According to rev-vdW-DF2, the conversion of adsorbed Ti(NH3)I4 to adsorbed Ti(NH2)(HI)I3 on the N/Ti-terminated TiN(100) surface (remark: further bonds break past the saddle) has a length of the breaking N-H bond in the transition state of 1.53 angstrom, an I-H bond length in the transition state (forming bond) of 1.80 angstrom, a ν_imag of the transition state (magnitude, slab frozen) of 418 cm^-1, a net Bader charge of the adsorbate at the transition state of -0.68 e and a change in forward activation energy on including zero-point energy of -0.19 eV.
At the rev-vdW-DF2 level, the loss of one H atom from adsorbed NH3 to the Ru(0001) surface, leaving NH2* and H*, at an oxygen precoverage of 7.9 atoms per nm² (surface cell area 1.02 nm²) shows a length of the breaking N-H bond in the transition state of 1.66 angstrom, a ν_imag of the transition state (magnitude, slab frozen) of 932 cm^-1, a net Bader charge of the adsorbate at the transition state of -0.20 e and a change in forward activation energy on including zero-point energy of -0.28 eV.
According to rev-vdW-DF2, the reaction NH3* + Cl* → NH2* + HCl* on the Cu(111) surface has a length of the breaking N-H bond in the transition state of 2.57 angstrom, a H-Cl bond length in the transition state (forming bond) of 1.31 angstrom, a ν_imag of the transition state (magnitude, slab frozen) of 108 cm^-1, a net Bader charge of the adsorbate at the transition state of -0.46 e and a change in forward activation energy on including zero-point energy of -0.16 eV.
According to rev-vdW-DF2, the surface reaction NH2(a) → NH(a) + H(a) on the N termination of ε-TaN(10-11) has a length of the breaking N-H bond in the transition state of 1.44 angstrom, a ν_imag of the transition state (magnitude, slab frozen) of 1358 cm^-1, a net Bader charge of the adsorbate at the transition state of -1.05 e and a change in forward activation energy on including zero-point energy of -0.19 eV.
According to rev-vdW-DF2, splitting of chemisorbed CH3NH2 into adsorbed CH3NH and a hydrogen adatom on Al-terminated RuAl(100) has a length of the breaking N-H bond in the transition state of 1.45 angstrom, a ν_imag of the transition state (magnitude, slab frozen) of 1316 cm^-1, a net Bader charge of the adsorbate at the transition state of -0.63 e and a change in forward activation energy on including zero-point energy of -0.24 eV.
At the rev-vdW-DF2 level, the reaction CH2NH* → CH2N* + H* on Si-terminated C49-TiSi2(021) (axes a < c < b) shows a length of the breaking N-H bond in the transition state of 1.35 angstrom, a ν_imag of the transition state (magnitude, slab frozen) of 1266 cm^-1, a net Bader charge of the adsorbate at the transition state of -1.43 e and a change in forward activation energy on including zero-point energy of -0.18 eV.
At the rev-vdW-DF2 level, the reaction NH2* → NH* + H* on Ir(111) precovered with 7.8 NH per nm² (1.03 nm² cell) (remark: the barrier may be far too high, as the path may not begin at the reactant's lowest pose; the layer rearranges into a higher form than its reference, and a lower one may exist; the barrier may be too low, as DFT didn't follow the whole path) shows a length of the breaking N-H bond in the transition state of 1.58 angstrom, a ν_imag of the transition state (magnitude, slab frozen) of 611 cm^-1, a net Bader charge of the adsorbate at the transition state of -0.45 e and a change in forward activation energy on including zero-point energy of -0.16 eV.
According to rev-vdW-DF2, the reaction 2 NH* → NH2* + N* on Mo/N-terminated β-Mo2N(001) (remark: a much lower path may exist) has a length of the breaking N-H bond in the transition state of 1.05 angstrom, a N-H bond length in the transition state (forming bond) of 1.77 angstrom, a ν_imag of the transition state (magnitude, slab frozen) of 133 cm^-1, a net Bader charge of the adsorbate at the transition state of -1.49 e and a change in forward activation energy on including zero-point energy of -0.03 eV.
At the rev-vdW-DF2 level, CHNH* dissociation to HCN* + H* on the CoAl(110) surface exposing both Al and Co shows a length of the breaking N-H bond in the transition state of 1.37 angstrom, a ν_imag of the transition state (magnitude, slab frozen) of 1202 cm^-1, a net Bader charge of the adsorbate at the transition state of -1.29 e and a change in forward activation energy on including zero-point energy of -0.19 eV.
At the rev-vdW-DF2 level, the reaction CH2NH* → CH2N* + H* on Si-terminated HfSi(210) (axes b < c < a) shows a length of the breaking N-H bond in the transition state of 1.46 angstrom, a ν_imag of the transition state (magnitude, slab frozen) of 1269 cm^-1, a net Bader charge of the adsorbate at the transition state of -1.49 e and a change in forward activation energy on including zero-point energy of -0.20 eV.
According to rev-vdW-DF2, the elementary step *NH → *H + *N on the Co/Si-terminated (110) surface of CoSi2 has a length of the breaking N-H bond in the transition state of 1.49 angstrom, a ν_imag of the transition state (magnitude, slab frozen) of 1351 cm^-1, a net Bader charge of the adsorbate at the transition state of -1.73 e and a change in forward activation energy on including zero-point energy of -0.17 eV.